DFT results

1. RhVO4 (rhodium vanadate) (Cmmm, orthorhombic): r2SCAN meta-GGA real dielectric function ε1(633 nm) 5.6, imaginary part of the dielectric function at 633 nm 12
2. MoCr2C (Cmcm): r2SCAN meta-GGA real dielectric function ε1(633 nm) 1.4, imaginary part of the dielectric function at 633 nm 34
3. Al6PtCa (P4/mmm, tetragonal): r2SCAN meta-GGA real dielectric function ε1(633 nm) 4.1, imaginary part of the dielectric function at 633 nm 17
4. GaIn2Pt2 (Immm, orthorhombic): r2SCAN meta-GGA real dielectric function ε1(633 nm) -5.6, imaginary part of the dielectric function at 633 nm 14
5. NaCl-type erbium phosphide: r2SCAN meta-GGA real dielectric function ε1(633 nm) 7.6, imaginary part of the dielectric function at 633 nm 10
6. Rh4MgY5 (P4/mmm, tetragonal): r2SCAN meta-GGA real dielectric function ε1(633 nm) -4.0, imaginary part of the dielectric function at 633 nm 9.3
7. GaMgBa (Pnma, orthorhombic): r2SCAN meta-GGA real dielectric function ε1(633 nm) 0.93, imaginary part of the dielectric function at 633 nm 19
8. AlPt4La2Si3 (P-4m2, tetragonal): r2SCAN meta-GGA real dielectric function ε1(633 nm) -2.5, imaginary part of the dielectric function at 633 nm 10
9. AlB2-type ytterbium disilicide: r2SCAN meta-GGA real dielectric function ε1(633 nm) -18, imaginary part of the dielectric function at 633 nm 30
10. PtRh4Nb5 (P4/mmm, tetragonal): r2SCAN meta-GGA real dielectric function ε1(633 nm) -2.4, imaginary part of the dielectric function at 633 nm 36
11. AuYLaSi3 (Fmmm, orthorhombic): r2SCAN meta-GGA real dielectric function ε1(633 nm) 6.8, imaginary part of the dielectric function at 633 nm 20
12. Hf3GeAs2 (Immm, orthorhombic): r2SCAN meta-GGA real dielectric function ε1(633 nm) 6.8, imaginary part of the dielectric function at 633 nm 10
13. Al3SrSi (I4mm, tetragonal): r2SCAN meta-GGA real dielectric function ε1(633 nm) 8.5, imaginary part of the dielectric function at 633 nm 25
14. PdKSb2 (R3m, rhombohedral): r²SCAN+rVV10 real dielectric function ε1(633 nm) 2.9, imaginary part of the dielectric function at 633 nm 15
15. InY6As2Te3 (C2/m, monoclinic): r²SCAN+rVV10 real dielectric function ε1(633 nm) 3.7, imaginary part of the dielectric function at 633 nm 6.7
16. Au4Pd3Sr2 (Fmmm, orthorhombic): r2SCAN meta-GGA real dielectric function ε1(633 nm) -2.2, imaginary part of the dielectric function at 633 nm 19
17. Zn6PtCa2 (P-3m1, trigonal): r2SCAN meta-GGA real dielectric function ε1(633 nm) -18, imaginary part of the dielectric function at 633 nm 17
18. AgBaSb2 (P4/nmm, tetragonal): r²SCAN+rVV10 real dielectric function ε1(633 nm) 0.40, imaginary part of the dielectric function at 633 nm 3.6
19. Nb5Se4 (I4/m, tetragonal): r2SCAN meta-GGA real dielectric function ε1(633 nm) 0.46, imaginary part of the dielectric function at 633 nm 19
20. Au4Ag3Pd2 (C2/m, monoclinic): r2SCAN meta-GGA real dielectric function ε1(633 nm) -8.7, imaginary part of the dielectric function at 633 nm 13
21. ZnAuSrGe2 (I-4m2, tetragonal): r2SCAN meta-GGA real dielectric function ε1(633 nm) 3.6, imaginary part of the dielectric function at 633 nm 15
22. Ga5Zn2La5 (C2/m, monoclinic): r2SCAN meta-GGA real dielectric function ε1(633 nm) -0.24, imaginary part of the dielectric function at 633 nm 20
23. Sn3Rh2 (P63/mmc, hexagonal): r2SCAN meta-GGA real dielectric function ε1(633 nm) 2.2, imaginary part of the dielectric function at 633 nm 14
24. Au2PdLa2 (C2/m, monoclinic): r2SCAN meta-GGA real dielectric function ε1(633 nm) -4.7, imaginary part of the dielectric function at 633 nm 12